According to r²SCAN shifted to the HSE06 gap, NdS3O11H [P21/c] has a refractive index at 589 nm (along b) of 1.60, a refractive index at 589 nm (at 8° from a) of 1.60 and a refractive index at 589 nm (nearly perpendicular to the ab plane) of 1.61. At the r²SCAN+U shifted to the HSE06 gap level, Sc2NiGeO6 [R3] shows a refractive index at 589 nm (across c) of 2.05 and a refractive index at 589 nm (along c) of 2.00. According to r²SCAN+U shifted to the HSE06 gap, Mg30FeNbO32 [P4/mmm] has a refractive index at 589 nm (across c) of 1.86 and a refractive index at 589 nm (along c) of 1.75. At the r²SCAN+U shifted to the HSE06 gap level, Pd3Ni2O8 [C2/m] shows a refractive index at 589 nm (at 11° from a) of 2.96, a refractive index at 589 nm (along b) of 3.13 and a refractive index at 589 nm (at 19° from c) of 3.19. At the r²SCAN shifted to the HSE06 gap level, CuS3O9 [Cc] shows a refractive index at 589 nm (along a) of 1.63, a refractive index at 589 nm (along b) of 1.68 and a refractive index at 589 nm (perpendicular to the ab plane) of 1.75. According to r²SCAN+rVV10 shifted to the HSE06 gap, Ca3AsP2 [P-62m] has a refractive index at 589 nm (across c) of 2.81 and a refractive index at 589 nm (along c) of 4.08. According to r²SCAN+rVV10 shifted to the HSE06 gap, Cu2MgSnTe4 [Pmn21] has a refractive index at 589 nm (along a) of 3.30, a refractive index at 589 nm (along b) of 3.40 and a refractive index at 589 nm (along c) of 3.53. At the r²SCAN+U shifted to the HSE06 gap level, TiSrF5 [C2/c] shows a refractive index at 589 nm (at 40° from a) of 1.53, a refractive index at 589 nm (along b) of 1.55 and a refractive index at 589 nm (at 47° from c) of 1.56. At the r²SCAN+rVV10 shifted to the HSE06 gap level, C13H16AgBrN2 [P-1] shows a refractive index at 589 nm (at 22° from b) of 1.69, a refractive index at 589 nm (at 45° from a) of 1.82 and a refractive index at 589 nm (at 40° from c) of 1.87. According to r²SCAN+rVV10 shifted to the HSE06 gap, TaTlFr2O4 [Imm2] has a refractive index at 589 nm (along a) of 1.94, a refractive index at 589 nm (along b) of 1.93 and a refractive index at 589 nm (along c) of 1.92. At the r²SCAN+rVV10 shifted to the HSE06 gap level, C17H13ClO6 [P-1] shows a refractive index at 589 nm (at 46° from b) of 1.65, a refractive index at 589 nm (at 34° from c) of 1.79 and a refractive index at 589 nm (at 35° from a) of 1.84. According to r²SCAN shifted to the HSE06 gap, PtK3HS2O6Cl2 [Cmc21] has a refractive index at 589 nm (along a) of 1.83, a refractive index at 589 nm (along b) of 1.72 and a refractive index at 589 nm (along c) of 1.71. According to r²SCAN+rVV10 shifted to the HSE06 gap, CeSrBr6 [C2/m] has a refractive index at 589 nm (along b) of 2.08, a refractive index at 589 nm (at 39° from c) of 2.10 and a refractive index at 589 nm (at 23° from a) of 2.13. According to r²SCAN+rVV10 shifted to the HSE06 gap, Ga2InKCl8 [P-3m1] has a refractive index at 589 nm (across c) of 1.65 and a refractive index at 589 nm (along c) of 1.68. According to r²SCAN+rVV10 shifted to the HSE06 gap, PtRbCsH2 [R3m] has a refractive index at 589 nm (across c) of 2.06 and a refractive index at 589 nm (along c) of 1.90. At the r²SCAN shifted to the HSE06 gap level, Sn2PtPdHf2 [Pm] shows a refractive index at 589 nm (nearly perpendicular to the bc plane) of 6.01, a refractive index at 589 nm (along b) of 6.08 and a refractive index at 589 nm (at 4° from c) of 6.16. At the r²SCAN+U shifted to the HSE06 gap level, Nb2UK3O9 [P-3m1] shows a refractive index at 589 nm (across c) of 2.22 and a refractive index at 589 nm (along c) of 2.21. According to r²SCAN shifted to the HSE06 gap, YTlNa2F8 [Pmmm] has a refractive index at 589 nm (along a) of 1.56, a refractive index at 589 nm (along b) of 1.54 and a refractive index at 589 nm (along c) of 1.56. According to r²SCAN shifted to the HSE06 gap, HoDyNa2S4 [P2/m] has a refractive index at 589 nm (perpendicular to the ab plane) of 2.23, a refractive index at 589 nm (along b) of 2.37 and a refractive index at 589 nm (along a) of 2.37. According to r²SCAN shifted to the HSE06 gap, CuZn(SO4)2 [C2/m] has a refractive index at 589 nm (at 11° from b) of 1.71, a refractive index at 589 nm (at 26° from c) of 1.72 and a refractive index at 589 nm (at 26° from a) of 1.78. At the r²SCAN+rVV10 shifted to the HSE06 gap level, C10H10O4 [P21/c] shows a refractive index at 589 nm (at 14° from a) of 1.61, a refractive index at 589 nm (along b) of 1.68 and a refractive index at 589 nm (at 26° from c) of 1.77. According to r²SCAN+U shifted to the HSE06 gap, WFeLi4Te2O12 [P1] has a refractive index at 589 nm (at 12° from a) of 2.20, a refractive index at 589 nm (at 23° from b) of 2.26 and a refractive index at 589 nm (at 21° from c) of 2.37. At the r²SCAN+rVV10 shifted to the HSE06 gap level, C8H16CuN8Pt [P-1] shows a refractive index at 589 nm (at 47° from c) of 1.62, a refractive index at 589 nm (at 23° from b) of 1.73 and a refractive index at 589 nm (at 44° from c) of 1.78. At the r²SCAN shifted to the HSE06 gap level, BaPF7 [P-1] shows a refractive index at 589 nm (at 24° from b) of 1.44, a refractive index at 589 nm (at 57° from c) of 1.46 and a refractive index at 589 nm (at 28° from a) of 1.47.